{"formula": "Sc2RuNi", "sg": "P4/mmm", "case": "(110) surface, 6.7 Å film", "xc": "LDA", "E_vac − EF [eV]": 3.81}
{"formula": "Cu1 La4 Zn1", "sg": "P4/mmm, tetragonal", "case": "(110) facet, 10.5 Å thick film", "xc": "PBEsol", "E_vac − EF [eV]": 2.98}
{"formula": "Sc1 Sn1 Te1", "sg": "P4/nmm, tetragonal", "case": "(100) facet, 10.1 Å thick film", "xc": "PBEsol", "E_vac − EF [eV]": 4.40}
{"formula": "Cu6 Pt5 Zn1", "sg": "Immm, orthorhombic", "case": "(001) facet, 5.7 Å thick film", "xc": "HSE06", "E_vac − EF [eV]": 5.04}